Simulation summary

| compound | symmetry | case | method | remark | formation energy [eV] |
|---|---|---|---|---|---|
| monoclinic Ir3Ni7 | C2/m, #12 | neutral Ni vacancy (V_{Ni}) (site 2 of 4), 30-atom cell, Ir-rich | r²SCAN | - | 1.73 |
| trigonal Na2Nb2Se3S | P3m1, #156 | neutral Se vacancy (V_{Se}) (site 3 of 3), 32-atom cell, from the pure elements | r²SCAN | - | 4.00 |
| ScRh3B2 | P6/mmm | neutral Sc vacancy, 36-atom cell, from the pure elements | BEEF-vdW | doubtful: it includes the strain energy of another functional's geometry | 3.40 |
| trigonal V10Ge7 | P-31m, #162 | neutral interstitial Ge (Ge_{i}), 34-atom cell, V-rich | r2SCAN+SOC | - | 1.97 |
| hexagonal Ta4Co3 | P6/mmm, #191 | neutral Ta vacancy (V_{Ta}) (15-fold site), 28-atom cell, Co-rich | r²SCAN | - | 3.63 |
| orthorhombic LuSBr | Pmmn, #59 | neutral H interstitial defect (H_{i}), 24-atom cell, from the pure elements | PET-OMat-S+D3(BJ) (machine-learned potential) | - | 1.56 |
| orthorhombic Pb3SnSe4 | Pmn21, #31 | neutral Se vacancy (V_{Se}) (site 3 of 3), 32-atom cell, from the pure elements | MACE-MPA-0 (machine-learned potential) | - | 2.04 |
| orthorhombic TaNbMoP3 | Amm2, #38 | neutral Mo on the Ta site (Mo_{Ta}), 30-atom cell, from the pure elements | mBEEF | doubtful: it includes the strain energy of another functional's geometry | 0.78 |
| Sc3O | P6322 | neutral N interstitial, 24-atom cell, O-rich | HSE06 | doubtful: it includes the strain energy of another functional's geometry | -3.30 |
| HfTa2VC3 | R3m | neutral Hf-on-V antisite, 28-atom cell, from the pure elements | MS1 | doubtful: it includes the strain energy of another functional's geometry | -0.61 |
| orthorhombic BaO8Cl2 | Fddd, #70 | neutral Ba vacancy (V_{Ba}), 44-atom cell, from the pure elements | SevenNet-l3i5 (machine-learned potential) | - | 10.03 |
| monoclinic CsMgInAs2 | C2/m, #12 | neutral As vacancy (V_{As}) (3-fold site), 30-atom cell, from the pure elements | r²SCAN | doubtful | 1.93 |
| Sn2GeSiO8 | P2/m | neutral Si vacancy, 48-atom cell, from the pure elements | MACE-MPA-0 (machine-learned potential) | - | 11.62 |
| monoclinic Ga5Al2P4Sb3 | Cm, #8 | neutral P vacancy (V_{P}) (site 4 of 4), 42-atom cell, from the pure elements | LDA | doubtful: it includes the strain energy of another functional's geometry | 2.97 |
| MoReS3Se | Cm | neutral S-on-Re antisite (next to 6 S), 24-atom cell, from the pure elements | PET-MAD-S 1.6 (machine-learned potential) | doubtful: it includes the strain energy of another functional's geometry | 3.78 |
| tetragonal YbCoIn5 | P4/mmm, #123 | neutral Yb vacancy (V_{Yb}), 28-atom cell, from the pure elements | HSE06 | doubtful: it includes the strain energy of another functional's geometry | 2.02 |
| BeCdSe2 | P-4m2 | neutral Be interstitial, 32-atom cell, from the pure elements | PBEsol | - | 2.39 |
| triclinic MoO3 | P1, #1 | neutral O vacancy (V_{O}) (site 9 of 12), 32-atom cell, Mo-rich | r²SCAN | - | 1.07 |
| rhombohedral Ga8P5Sb3 | R3, #146 | neutral P vacancy (V_{P}) (site 2 of 3), 32-atom cell, from the pure elements | PET-MAD-S 1.6 (machine-learned potential) | - | 1.71 |
| orthorhombic Sr4HfCoO8 | Cmmm, #65 | neutral interstitial O (O_{i}), 28-atom cell, from the pure elements | r²SCAN | doubtful | 0.41 |
| TaCo7 | Fm-3m | neutral Co vacancy (next to 12 Co), 32-atom cell, Ta-rich | PBEsol | - | 2.43 |
| trigonal In8P5As3 | P3m1, #156 | neutral As vacancy (V_{As}) (site 2 of 3), 48-atom cell, from the pure elements | r²SCAN | doubtful | 2.71 |
| trigonal In2GaAlP4 | P3m1, #156 | neutral interstitial Al (Al_{i}), 32-atom cell, from the pure elements | PET-OMAD-S (machine-learned potential) | - | 1.63 |
| trigonal Au3Ag2In4 | P3m1, #156 | neutral Ag on the Au site (Ag_{Au}) (next to 1 Ag and 7 In), 36-atom cell, from the pure elements | PET-MAD-S 1.6 (machine-learned potential) | - | 0.75 |
| orthorhombic La2AsSe | Pmmn, #59 | neutral As vacancy (V_{As}), 32-atom cell, from the pure elements | HSE06 | doubtful: it includes the strain energy of another functional's geometry | 4.25 |
| monoclinic Pt2Se3 | C2/m, #12 | neutral interstitial Se (Se_{i}), 30-atom cell, Se-rich | PET-OMat-S (machine-learned potential) | doubtful: it includes the strain energy of another functional's geometry | 2.74 |
| In2Al2AsSb3 | P1 | neutral As-on-Sb antisite (next to 3 Al and 1 In), 32-atom cell, from the pure elements | LDA | doubtful: it includes the strain energy of another functional's geometry | -0.21 |
| triclinic In4Al2P5Sb | P1, #1 | neutral interstitial Sb (Sb_{i}), 48-atom cell, from the pure elements | LDA | doubtful: it includes the strain energy of another functional's geometry | 3.44 |
| MgPt9Al2 | P4/mmm | neutral Al vacancy, 48-atom cell, from the pure elements | HSE06 | doubtful: it includes the strain energy of another functional's geometry | 4.13 |
| tetragonal La2Pt4NiGa3 | P-4m2, #115 | neutral Ga vacancy (V_{Ga}) (5-fold site), 30-atom cell, from the pure elements | optPBE-vdW | doubtful: it includes the strain energy of another functional's geometry | 1.66 |
| tetragonal Sr2CaCu2 | P4/mbm, #127 | neutral Sr on the Ca site (Sr_{Ca}), 30-atom cell, from the pure elements | r2SCAN+SOC | doubtful: it includes the strain energy of another functional's geometry | 0.13 |
| tetragonal Ca2Pt3InAl4 | P-4m2, #115 | neutral interstitial In (In_{i}), 30-atom cell, from the pure elements | r2SCAN+SOC | doubtful: it includes the strain energy of another functional's geometry | 1.44 |